First-principles data

two-Si-coordinated N dangling bond with extra H near the interface of Si3N4 and the polar faces of GaN, Si3N4/GaN interface #2 (N-polar, (000-1)), 3.4 Å on the amorphous Si3N4 side | HISS (remark: one site in one model; a lower structure may be missing; a form with H as a separate proton is probably lower; not checked against measurements) | binding energy with respect to atomic H (positive = exothermic binding), q = 0 → 0: 4.51 eV
O vacancy with added H near the interface of SiO2 on the polar faces of GaN, SiO2/GaN interface #1 (Ga-polar, (0001)), 2.5 Å on the amorphous SiO2 side | r2SCAN meta-GGA (remark: one site in one model; the passivant doesn't stay bonded at the defect; not checked against measurements) | binding energy with respect to atomic H (positive = exothermic binding), q = +1 → +1: 3.99 eV | Eb vs. free H atom (EF = Ev + Eg/2 in GaN, > 0 if bound): 3.16 eV | H removal energy referenced to the free atom at EF = Ev + Eg of GaN (positive if bound): 2.70 eV
N_O-H complex near the a-Al2O3/a-InGaZnO4 interface, in the amorphous InGaZnO4, 0.6 Å away from interface 2 | r2SCAN meta-GGA (remark: one site in one model; not checked against measurements) | binding energy with respect to atomic H (positive = exothermic binding), q = 0 → 0: 4.44 eV | E_bind of H (isolated-atom reference, positive = stable against loss of the atom), EF at the amorphous InGaZnO4 CBM: 4.44 eV